We ran PBEsol on HSE06 geometries on a pair made of a substitutional sulfur impurity at the nitrogen site and a nitrogen vacancy (S_N–V_N) in wurtzite gallium mononitride (charge +1, spin 1/2, about C1 symmetry, nucleus: Ga with 3 N at 1.93 to 1.95 Å, with the most spin) (remark: the isotropic part lacks core polarization) and found that its isotropic hf interaction constant a of ⁶⁹Ga is 599 MHz and its anisotropic part (A∥ − a_iso)/2 of the ⁶⁹Ga hyperfine interaction is 30.8 MHz.